First-principles data

With RPBE, we obtain for a supported Ag_3 cluster on bare TiN(100) (lowest form found, unreacted with the surface) (remark: the same calculation in r2SCAN+rVV10 missed its lab check) an E_b = [n E_adatom/slab − E_cluster/slab − (n − 1) E_slab]/n of 0.31 eV, a formation energy per atom relative to the bulk metal of 0.75 eV and a mean adsorption energy per atom relative to free atoms (positive = exothermic) of 1.26 eV.
With r2SCAN+rVV10, we obtain for Cu5/(OH + H)/Si(100)-(2×1) (one pair on each dimer, all OH on the same side of the row) (lowest form found, unreacted with the surface) (remark: this method missed its lab check; an atom lies within the surface; includes the cost of raising sunken adatoms to the surface; rests on an intact structure that is metastable against reacting with the surface) an E_b = [n E_adatom/slab − E_cluster/slab − (n − 1) E_slab]/n of 0.56 eV.